DFT results

ordered CdSnSb1.5P0.5 (space group C2, no. 5) | Boltzmann equation in r2SCAN+rVV10 | mean phonon Γ/ω (r2SCAN+vdW, 300 K) 1.6 %
Zn3As2 (trizinc diarsenide) (space group I41/acd, no. 142), temperature: 300 | Boltzmann equation in r2SCAN+rVV10 | mean phonon Γ/ω (r2SCAN+vdW, 300 K) 9.6 %
CdCs2GeTe4 (space group C2/c, no. 15), temperature: 300 | Boltzmann equation in r2SCAN+rVV10 | mean phonon Γ/ω (r2SCAN+vdW, 300 K) 11.9 %
Tl3AsSe3 (thallium arsenic selenide) (space group R3m, no. 160), temperature: 300 | Boltzmann equation in r2SCAN+rVV10 | mean phonon Γ/ω (r2SCAN+vdW, 300 K) 13.8 %
CsHgInSe3 (space group C2/c, no. 15), temperature: 300 | Boltzmann equation in r2SCAN+rVV10 | mean phonon Γ/ω (r2SCAN+vdW, 300 K) 9.7 %
K10Cd4Si4S17 (space group R3c), temperature: 300 | Boltzmann equation in r2SCAN+rVV10 | mean phonon Γ/ω (r2SCAN+vdW, 300 K) 10.3 %
Ba9AgCd4Sb9 (space group Pmc21), temperature: 300 | Boltzmann equation in r2SCAN+rVV10 | mean phonon Γ/ω (r2SCAN+vdW, 300 K) 3.0 %
HfTe5 (hafnium pentatelluride) (space group Cmcm, no. 63), temperature: 300 | Boltzmann equation in r2SCAN+rVV10 | mean phonon Γ/ω (r2SCAN+vdW, 300 K) 1.4 % | coherence fraction κ_C/(κ_P + κ_C) at 300 K from r2SCAN BTE calculations 3.27 %